DFT results

According to HSE06-D3(BJ)//r²SCAN+rVV10, the reaction O-H* + Hf(MeCp)2Me(OMe) → O-Hf(MeCp)2Me* + MeOH (Hf(MeCp)2Me(OMe) = methoxo(methyl)bis(methylcyclopentadienyl)hafnium) on (2×1)-reconstructed Si(100) with each dimer capped by one OH and one H (OH groups all on the same side of the row) (1.18 nm² surface unit cell) (remark: not checked against measurements) has a reaction energy to the adsorbed products, relative to the separated reactants of -1.39 eV, an overall reaction energy, separated reactants to separated products of -0.71 eV and a byproduct desorption energy, E_des of 0.68 eV.